Computed values

| Compound | Space group | Functional | Remark | Formation energy [eV atom⁻¹] |
|---|---|---|---|---|
| Cr6RuPd | Pm-3 | PET-OMat-S (machine-learned potential) | - | 0.16 |
| V9Te7Se | P1 | GGA-PBEsol | - | -0.38 |
| monoclinic PtGeSb | #14 | HSE | doubtful: it includes the strain energy of another functional's geometry | -0.56 |
| orthorhombic Ta2MoZnGa | #26 | PET-OMAD-S (machine-learned potential) | - | -0.10 |
| cubic TiNbVIr | #216 | HSE | doubtful: it includes the strain energy of another functional's geometry | -0.53 |
| orthorhombic Rh3Co7 | #38 | GAM | doubtful: it includes the strain energy of another functional's geometry | 0.00 |
| Co3RuAg6Cu6 | Pm | MACE-MPA-0 (machine-learned potential) | - | 0.27 |
| Mg6TiO8 | Fm-3m | HSE | - | -2.87 |
| orthorhombic Nb3GaC | #63 | MS2 | doubtful: it includes the strain energy of another functional's geometry | -0.57 |
| hexagonal La5AgPb3 | #193 | SevenNet-0 (machine-learned potential) | - | -0.56 |
| monoclinic Sn3SiSeO7 | #5 | MACE-MPA-0 (machine-learned potential) | - | -1.55 |
| rhombohedral CsRb2Ag3Bi2 | #166 | HSE | - | -0.34 |
| MgCdHf2Pt3 | Pm | HSE | - | -0.92 |
| triclinic Co2Ni3Ru3Ge2Si6 | #1 | MACE-MPA-0 (machine-learned potential) | - | -0.48 |
| orthorhombic RuSbP | #31 | HSE | doubtful: it includes the strain energy of another functional's geometry | -0.57 |
| ZrTiI5Br | Cm | LDA | doubtful: it includes the strain energy of another functional's geometry | -1.34 |
| L12 PdCu3 | #221 | optB86b-vdW | doubtful: it includes the strain energy of another functional's geometry | -0.10 |
| chalcopyrite MgSnAs2 | #122 | PET-OMAD-S (machine-learned potential) | - | -0.27 |
| monoclinic CrPtNi3 | #12 | HSE | doubtful: it includes the strain energy of another functional's geometry | 0.33 |
| orthorhombic Ni2AgSn | #40 | HSE | doubtful: it includes the strain energy of another functional's geometry | 0.03 |
| trigonal Nb2MoSe2Te4 | #156 | optB88-vdW | doubtful: it includes the strain energy of another functional's geometry | -0.46 |
| monoclinic Si4SeS3 | #5 | rVV10 | - | -0.39 |
| trigonal In2FeCo9N3 | #164 | MACE-MPA-0 (machine-learned potential) | - | 0.01 |
| monoclinic Sc3Zn7Ga2 | #12 | r²SCAN | - | -0.34 |